Q: What does DFT-r2SCAN give for the (001) facet of Mg<sub>8</sub>Hg<sub>3</sub>RuS<sub>12</sub> in P1?
A: The surface energy is 0.5 J m-2.

Q: What does r²SCAN+rVV10 give for the (110) surface of Ag2CuSbSe4 in I-42m?
A: The surface energy is 0.4 J m-2.

Task: estimate the DFT-r2SCAN result for the (100) surface of Y2GeS in I41/amd.
Answer: surface energy 0.8 J m-2

Q: What does r²SCAN+rVV10 give for the (210) facet of Pd<sub>2</sub>Te in Pnma?
A: The surface energy is 0.7 J m-2.

Task: estimate the DFT-r2SCAN result for the (110) facet of Au<sub>2</sub>CdSn in Pm.
Answer: surface energy 0.6 J m-2

Q: What does DFT-r2SCAN give for the (10-10) facet of Fe<sub>4</sub>Ni in R-3m?
A: The surface energy is 2.6 J m-2.

Q: What does DFT-r2SCAN give for the (210) surface of Hf6Os7Al16 in Fm-3m?
A: The surface energy is 2.1 J m-2.

Q: What does DFT-r2SCAN give for the (110) surface of YNi4Pt in Cmmm?
A: The surface energy is 2.1 J m-2.